bare (111) surface of Cu2O, ordered monolayer of the carboxylic acid C5H10O2 (R-COOH → RCOO* + H*, R = butyl, H* on a surface anion), 3.23 molecules per square nanometre, with 1 in the computational cell by rev-vdW-DF2 (remark: this kind of calculation missed its lab check; a non-stoichiometric surface may be more stable; includes a rearrangement of the surface) → SAM thickness (uncoated surface's top atom to molecules' top atom, H atoms excluded) 4.9 Å
pristine Cu(111), ordered monolayer of the thiol C11H24S (R-SH → RS* + ½ H2, R = undecyl), 3.64 molecules per square nanometre, with 1 in the computational cell by rev-vdW-DF2 (remark: this kind of calculation missed its lab check; without the metal adatoms that real thiolates bind) → SAM thickness (uncoated surface's top atom to molecules' top atom, H atoms excluded) 10.4 Å
pristine W(110), ordered monolayer of the alcohol C12H26O (R-OH → RO* + ½ H2, R = dodecyl), 4.72 molecules per square nanometre, with 1 in the computational cell by rev-vdW-DF2 (remark: this kind of calculation missed its lab check) → SAM thickness (uncoated surface's top atom to molecules' top atom, H atoms excluded) 14.3 Å
clean (0001) facet of α-phase Al2O3, ordered monolayer of the phosphonic acid C11H25O4P (R-PO(OH)2 → RPO3H* + H*, R = 11-hydroxyundecyl, H* on a surface anion), 2.56 molecules per square nanometre, with 1 in the computational cell by rev-vdW-DF2 (remark: this kind of calculation missed its lab check; protons moved, so the layer isn't quite the equation's product; includes a rearrangement of the surface) → SAM thickness (uncoated surface's top atom to molecules' top atom, H atoms excluded) 10.5 Å
bare Au(111), ordered monolayer of the thiol C18H38S (R-SH → RS* + ½ H2, R = octadecyl), 4.58 molecules per nm², 1 per cell by rev-vdW-DF2 (remark: this kind of calculation missed its lab check; without the metal adatoms that real thiolates bind; without the herringbone reconstruction) → SAM thickness (uncoated surface's top atom to molecules' top atom, H atoms excluded) 20.5 Å
pristine Co(0001), ordered monolayer of the phosphonic acid C4H11O3P (R-PO(OH)2 → RPO3H* + ½ H2, R = butyl), 4.76 molecules per square nanometre, with 1 in the computational cell by rev-vdW-DF2 (remark: this kind of calculation missed its lab check) → SAM thickness (uncoated surface's top atom to molecules' top atom, H atoms excluded) 7.7 Å
bare monoclinic WO3(001), ordered monolayer of the phosphonic acid C12H24F3O3P (R-PO(OH)2 → RPO3H* + H*, R = 12,12,12-trifluorododecyl, H* on a surface anion), 1.84 molecules per nm², 1 per cell by rev-vdW-DF2 (remark: this kind of calculation missed its lab check; protons moved, so the layer isn't quite the equation's product) → SAM thickness (uncoated surface's top atom to molecules' top atom, H atoms excluded) 7.3 Å
pristine Mo(110), ordered monolayer of the carboxylic acid C7H6O2 (R-COOH → RCOO* + ½ H2, R = phenyl), 4.09 molecules per square nanometre, with 2 in the computational cell by rev-vdW-DF2 (remark: this kind of calculation missed its lab check; a carboxylate has bent over, and binds through its carbon too) → SAM thickness (uncoated surface's top atom to molecules' top atom, H atoms excluded) 5.8 Å
pristine Ru(0001), ordered monolayer of the thiol C11H25NS (R-SH → RS* + ½ H2, R = 11-aminoundecyl), 3.97 molecules per square nanometre, with 1 in the computational cell by rev-vdW-DF2 (remark: this kind of calculation missed its lab check) → SAM thickness (uncoated surface's top atom to molecules' top atom, H atoms excluded) 12.5 Å
adsorbate-free monoclinic ZrO2(-111) surface, ordered monolayer of the phosphonic acid C12H27O3P (R-PO(OH)2 → RPO3H* + H*, R = dodecyl, H* on a surface anion), 2.25 molecules per square nanometre, with 1 in the computational cell by rev-vdW-DF2 (remark: this kind of calculation missed its lab check; protons moved, so the layer isn't quite the equation's product) → SAM thickness (uncoated surface's top atom to molecules' top atom, H atoms excluded) 8.3 Å
pristine Ag(111), ordered monolayer of the phosphonic acid C10H6F17O3P (R-PO(OH)2 → RPO3H* + ½ H2, R = 1H,1H,2H,2H-perfluorodecyl), 2.78 molecules per square nanometre, with 1 in the computational cell by rev-vdW-DF2 (remark: this kind of calculation missed its lab check) → SAM thickness (uncoated surface's top atom to molecules' top atom, H atoms excluded) 13.0 Å
bare monoclinic HfO2(-111), ordered monolayer of the phosphonic acid C11H25O3P (R-PO(OH)2 → RPO3H* + H*, R = undecyl, H* on a surface anion), 4.58 molecules per nm², 2 per cell by rev-vdW-DF2 (remark: this kind of calculation missed its lab check; a proton has passed between the heads, so the equation gives their average form) → SAM thickness (uncoated surface's top atom to molecules' top atom, H atoms excluded) 13.8 Å
bare TiN(100), ordered monolayer of the thiol C12H26S (R-SH → RS* + ½ H2, R = dodecyl), 3.2 molecules per nm², 2 per cell by rev-vdW-DF2 (remark: this kind of calculation missed its lab check) → SAM thickness (uncoated surface's top atom to molecules' top atom, H atoms excluded) 10.8 Å
(101) surface of α-cristobalite SiO2 with a single-silanol density of 4.9 nm⁻², ordered monolayer of the silanetriol C11H27NO3Si (O-H* + R-Si(OH)3 → O-Si(OH)2R* + H2O, R = 11-aminoundecyl), 2.45 molecules per square nanometre, with 1 in the computational cell by rev-vdW-DF2 (remark: this kind of calculation missed its lab check; the silanes aren't cross-linked) → SAM thickness (uncoated surface's top atom to molecules' top atom, H atoms excluded) 8.4 Å
bare (101)-oriented anatase TiO2 substrate, ordered monolayer of the amine C10H6F17N (R-NH2 → RNH2*, R = 1H,1H,2H,2H-perfluorodecyl), 2.58 molecules per square nanometre, with 1 in the computational cell by rev-vdW-DF2 (remark: this kind of calculation missed its lab check) → SAM thickness (uncoated surface's top atom to molecules' top atom, H atoms excluded) 10.5 Å
bare wurtzite ZnO(10-10), ordered monolayer of the phosphonic acid C4H11O3P (R-PO(OH)2 → RPO3H* + H*, R = butyl, H* on a surface anion), 2.98 molecules per square nanometre, with 1 in the computational cell by rev-vdW-DF2 (remark: this kind of calculation missed its lab check) → SAM thickness (uncoated surface's top atom to molecules' top atom, H atoms excluded) 6.0 Å